O vacancy close to the interface between SiO2 and 4H-SiC(1-100), 4.4 Å deep in the a-SiO2 layer measured from interface 1, bonded to 2 Si / r2SCAN (remark: one site in one model; the same calculation in HSE06 missed its lab check) / transition level above valence band of 4H-SiC (+2/0): 0.17 eV